First-principles data

With DFT-LDA, we obtain for PdSnSeS2 (C2/m) (remark: doubtful: it includes the strain energy of another functional's geometry) an energy of mixing from PdSnSe3 and PdSnS3 in the C2/m structure of -0.456 meV/atom.